Calculated properties

PbSnSe2 in P-1 by r2SCAN+rVV10 => CBM effective mass 0.23 m₀
Rb2HgSnSe4 in I-42m, on the lattice of K2HgSnSe4 by LDA => CBM effective mass 0.33 m₀
ZnGaNO in Pca21, +3% uniaxial strain along [100] by GGA-PBEsol => CBM effective mass 0.15 m₀
C32H26P2O4 in P-1 by r2SCAN+D3(BJ) => CBM effective mass 2.23 m₀
C₂F₆Hg₂O₆S₂ in #2 by r2SCAN+D3(BJ) (remark: doubtful) => CBM effective mass 7.11 m₀
orthorhombic AlKO₂, +0.8% biaxial strain in the (001) plane by HSE => CBM effective mass 0.43 m₀
ordered Sn₀.₇₅Ge₀.₂₅O₂ in #47, +1% biaxial strain in the (010) plane by LDA => CBM effective mass 0.14 m₀
Ag₂CaC₂O₆ in #147 by LDA => CBM effective mass 0.69 m₀
Bi₂Sb₄O₈BrCl in #139 by HSE => CBM effective mass 0.29 m₀
Bi₂Hg₃S₂Cl₈ in #12 by r2SCAN+D3(BJ) => CBM effective mass 1.43 m₀
GaAgP₂SeS₅ in #1 by r²SCAN => CBM effective mass 0.37 m₀
LaCuSTe in R-3m by GGA-PBEsol => CBM effective mass 0.26 m₀
Na3NbO8 in I-42m by r²SCAN => CBM effective mass 2.47 m₀
Ti₃SrBa₂O₉ in #6 by GGA-PBEsol => CBM effective mass 0.64 m₀
InGa5P6 in Pmm2, +2.25% shear strain between [100] and [010] by GGA-PBEsol (remark: doubtful: the k-points may have missed a band edge, or a crossing of bands) => CBM effective mass 0.19 m₀
Cd₆HgS₇ in #160 by r²SCAN => CBM effective mass 0.13 m₀
Mg2Zn5Se2Te5 in R3m, on the lattice of Mg2Cd5Se2Te5 by GGA-PBEsol => CBM effective mass 0.07 m₀
AlIn₂P₂As in #156 by LAK => CBM effective mass 0.14 m₀
Ba2YNbO6 in Fm-3m, +2.4% biaxial strain in the (001) plane by GGA-PBEsol (remark: doubtful) => CBM effective mass 0.69 m₀
Sb₃NbO₇ in #20 by HSE => CBM effective mass 0.57 m₀
AgLiAl₂O₄ in #187 by AK13 => CBM effective mass 2.35 m₀
ZrP2O6H2 in P-3m1, -0.8% biaxial strain in the (0001) plane by HLE17 (remark: doubtful) => CBM effective mass 1.61 m₀
Zn2SnHfO6 in R3 by vdW-DF => CBM effective mass 0.28 m₀
Cs2TlCl5 in I4mm, -0.75% uniaxial strain along [110] by HLE16 => CBM effective mass 1.31 m₀